First-principles data

We ran r²SCAN+rVV10 on HF-modified GaN(0001) (3.8 HF adsorbed per nm², top Ga initially 75% NH2-capped and 25% NH3-capped) (1.05 nm² cell) (remark: the polar slab has an unscreened field) and found that its total number of ruptured back bonds in the cell is 0.